Simulation summary

Ca2HgI4 (space group R-3m), sheet, 2 layers by rVV10 → ionisation energy 6.18 eV